Calculated properties

| formula | symmetry | case | theory | remark | result | observed |
|---|---|---|---|---|---|---|
| scheelite-type zirconium orthosilicate(001) slab | - | 7.8 Å slab | PBEsol | - | surface energy σ 1.1 J m⁻² | - |
| LiCdPtSn | F-43m | (110) surface, 6.9 Å film | r2SCAN | - | calculated band gap 0.0 eV | - |
| ScAlN2 | Pmmn | (010) surface, 6.5 Å film | r2SCAN | doubtful: it includes the strain energy of another functional's geometry | surface energy σ 1.2 J m⁻² | - |
| trigonal Al4N3P(11-20) slab | P3m1 | 6.5 Å slab | PBEsol | - | surface energy σ 1.1 J m⁻² | - |
| hexagonal MoS4Ta | P-6m2 | bromine substitutional on sulfur (next to 3 Ta), substitution level 1/16 | rev-vdW-DF2 | doubtful: it includes the strain energy of another functional's geometry | substitution energy E_sub 0.0 eV | - |
| rhombohedral Al4Ni | R-3m | - | MACE-MPA-0 (machine-learned potential) | - | formation energy -0.2 eV per atom | - |
| tetragonal Pb3S3SnTe | P4/mmm | - | PBE | - | volumetric mass density 6.981 g/cm3; average distance from each atom to its closest neighbor 3.010 Å; unit-cell edge length a 4.324 Å; unit-cell parameter c 12.27 Å; mean interatomic distance between sulfur and its 6 nearest neighbouring atoms 3.047 Å; mean interatomic distance between tellurium and its 6 nearest neighbouring atoms 3.106 Å | - |
| trigonal AlAs3GaIn(11-20) slab | P3m1 | 8.2 Å slab | PBE | doubtful: it includes the strain energy of another functional's geometry | surface energy σ 0.5 J m⁻² | - |
| orthorhombic Co2FeMn(010) slab | Immm | 6.1 Å slab | PBE | - | average distance from each atom to its closest neighbor 2.430 Å; slab thickness between the outermost nuclei 4.371 Å; minimum interatomic distance 2.390 Å | - |
| trigonal NbS2Se2W | P3m1 | indium substitutional on niobium, substitution level 1/4 | LDA | - | mean density of states in a window of roughly ±0.4 eV centred on EF 0.291 states/eV per atom | - |
| B1 zinc(II) oxide(001) slab | - | 12.8 Å slab | PBEsol | - | ionization potential 5.2 eV | ZnO (P63mc): ionisation energy 7.7 eV (hole-blocking layer, quoted as HOMO level) |
| monoclinic As5Ga2In3 | Cm | neutral gallium monovacancy (site 2 of 2), supercell size: 40 atoms, reference: pure elements | MACE-MPA-0+D3(BJ) (machine-learned potential) | - | E_f 2.1 eV | - |
| rhombohedral C2TaTi(10-10) slab | R-3m | 5.4 Å slab | PBEsol | - | average distance from each atom to its closest neighbor 2.012 Å; slab thickness between the outermost nuclei 4.209 Å; minimum interatomic distance 1.999 Å | - |
| monoclinic InN4ScY2(010) slab | C2/m | 5.0 Å slab | HSE03 | doubtful: the step to a band edge, which was taken from another method's bands, may not hold here | calculated lowest direct bandgap 0.697 eV | - |
| tetragonal potassium aluminum tetrafluoride | P4/mbm | neutral aluminum monovacancy, 24-atom host supercell | PBEsol | - | net spin magnetization integrated over the cell 3 μ_B; largest single-site spin moment (m_max) 0.618 μ_B | - |
| orthorhombic B2CoFe(010) slab | Pmc21 | 3.9 Å slab | PBE | - | average distance from each atom to its closest neighbor 1.865 Å; slab thickness between the outermost nuclei 2.778 Å; minimum interatomic distance 1.678 Å | - |
| rhombohedral Al2O6TiV | R-3 | - | PBEsol | - | unit-cell edge length a 4.958 Å; unit-cell parameter c 14.13 Å | - |
| orthorhombic titanium monosilicide | Cmmm | neutral silicon monovacancy, 32-atom host supercell | PBE | - | average outward breathing displacement of the defect's nearest neighbours -0.019 Å; largest displacement magnitude among host-lattice atoms 0.063 Å | - |
| fcc Ca | Fm-3m | (110) surface, 11.7 Å film | PBEsol | - | work function Φ 2.5 eV | Ca (Fm-3m): work function 2.86 eV (average of handbook values) |
| rutile stannic oxide(001) slab | P42/mnm | 8.0 Å slab | PBEsol | - | calculated lowest direct bandgap 0.546 eV | bulk SnO2 (rutile, P42/mnm): band gap 3.62 eV (298 K) |
| 4H-tin(IV) sulfide | - | - | PET-OMAD-S+D3(BJ) (machine-learned potential) | - | average volume per atom 21 Å³/atom | - |
| trigonal CGeSn2(11-20) slab | P3m1 | 7.9 Å slab | PBE | - | ionization potential 4.5 eV | - |
| Ga4PAs2Sb | Pm | - | PBEsol | - | average volume per atom 23 Å³/atom | - |
| monoclinic AlGa2Li3O6 | C2/m | - | MACE-MPA-0 (machine-learned potential) | without LO-TO splitting | top zone-centre optical mode 650 cm⁻¹ | - |
| trigonal MoN2W | P3m1 | neutral molybdenum monovacancy, 36-atom host supercell | r2SCAN | - | mean density of states in a window of roughly ±0.4 eV centred on EF 0.491 states/eV per atom | - |
| B31 nickel monosilicide(001) slab | - | 14.0 Å slab | PBE | - | mean density of states in a window of roughly ±0.2 eV centred on EF 0.408 states/eV per atom | - |
| tetragonal Mg2Ni(101) slab | I4/mcm | 7.9 Å slab | MACE-MPA-0 (machine-learned potential) | - | surface energy σ 1.0 J m⁻² | - |
| monoclinic Mo4Nb3(110) slab | C2/m | 8.7 Å slab | PBEsol | - | surface energy σ 3.1 J m⁻² | - |
| tetragonal Mg2N4SiSn | I-4 | - | PBE | - | conduction-band effective mass 0.25 mₑ | - |
| rhombohedral CdSnTe2 | R-3m | neutral tin monovacancy, supercell size: 28 atoms, reference: pure elements | PBEsol | - | E_f 0.7 eV | - |
| hexagonal WC | P-6m2 | O substituting for C, 1 in 18 | r²SCAN+rVV10 | - | substitution energy E_sub -1.9 eV | - |
| L12-ordered AgAu3 | - | neutral gold antisite on the silver site, supercell size: 32 atoms, chemical potential limit: Ag-rich | r2SCAN | - | E_f 0.3 eV | - |